compound & symmetry & functional & centre of gravity of the occupied S 3p states with respect to the top of the valence band [eV] \\
\hline
Ge4SeS3 & Pm & r²SCAN+rVV10 & -3.68 \\